| Crystal | Case | Functional | Remark | Result |
|---|---|---|---|---|
| elementary step SiH3CH3* + * → CH3* + SiH3* on Si-terminated NiSi2(111) | - | RPBE//rev-vdW-DF2 | the reactant is unbound in this method, so this means little | activation energy (Ea) relative to the adsorbed reactant state 1.82 eV |
| gaseous PdCp(NH2) | name: amido(cyclopentadienyl)palladium | ωB97M-V//ωB97X-D3(BJ) | not checked against measurements; spin-contaminated; lacks the spin-orbit correction | VDE (rearranged anion) 2.27 eV |
| As dangling bond (backed by one Al, one Ga and one In) with O in place of the As near the interface of Al2O3 on As-terminated In0.5Ga0.5As(001) | bottom As-terminated (001) In0.5Ga0.5As/Al2O3 interface #2, site 0.8 Å into In0.5Ga0.5As | HISS | one site in one model; the defect moves or rebonds away from this site; not checked against measurements | passivation reaction energy (negative if exothermic) exchanging atoms with O2 molecules and grey As (Fermi level at mid-gap of In0.5Ga0.5As) -2.19 eV |
| intermediate complex in the ligand exchange WCl6 + AlI3 → WCl5I + AlClI2 in the gas phase | singlet, both breaking and forming bonds present, off the reaction path | PBE0-D3(BJ)//ωB97X-D3(BJ) | not checked against measurements | relative enthalpy at 298 K (vs. separated reactants) 11.7 kJ/mol |
| (100) facet of δ-ZnCl2 | reaction Zn(C2H5)2* → Zn vacancy + Zn(C2H5)2(g) at a top Zn atom (originally bonded to 4 Cl), 1.82 nm² supercell | rev-vdW-DF2//r²SCAN+rVV10 | not checked against measurements; a state may be metastable | etch product desorption energy 1.21 eV |
| a-In–Ga–Zn–O with cation ratio In:Ga:Zn = 3:2:1 | Ga atom (bonded to 4 O; 3.70 Å from the defect) at an O vacancy (charge 0; the missing O was bonded to 2 In and 2 Ga; nearest metals In at 1.9 Å, Ga at 2.2 Å, In at 2.3 Å, Ga at 2.4 Å and In at 2.9 Å) | DFT (r2SCAN) | not checked against measurements; a learned potential made the glass; with the core hole its sign may differ | initial-state Ga 1s core-level binding energy shift relative to the Ga average in the defect-free film 0.17 eV; initial-state Ga 1s core-level binding energy shift relative to the same atom in the defect-free structure 0.10 eV |
| CO adsorbed on the clean In0.5Ga0.5As(110) surface | adsorbed without dissociation, 0.69/nm² | r²SCAN+rVV10 | the alloy is an ordered stand-in | net atoms-in-molecules (Bader) charge on the adsorbate -0.05 e; adsorbate-induced shift of the vacuum level -0.15 eV |
| MFM capacitor at V = 0 (film: Pca21 Hf0.5Zr0.5O2 (111), both electrodes: Ru (0001)) | 6 cation planes thick, ordered alloy, hcp Ru strained to fit the film, abrupt single-domain model, polarization counted from cubic fluorite, with Nb in place of all the outermost cations and 1/2 O added for each outermost cation at its top interface, polarized away from the top interface | LDA on r²SCAN+rVV10 geometries | not checked against measurements | change in electron barrier height at the top interface relative to the stoichiometric interface -0.31 eV |